compound; theory; interfacial separation energy [J/m^2]
HfN/HfO₂ (3 nm)/SiO₂ (0.5 nm) with 2 C and 1 N in the oxygen plane; DFT-PBE; 8.34